DFT results

Q: What does DFT (r2SCAN) give for ScZr2N (Cmmm)?
A: The N(E) within ~0.2 eV of E_F is 0.708 states/eV per atom, the Fermi-surface average of v_F is 3.784 10⁵ m/s, the isotropically averaged Drude plasma energy is 4.244 eV and the orientation-averaged ρλ product is 11.98 10⁻¹⁶ Ω m².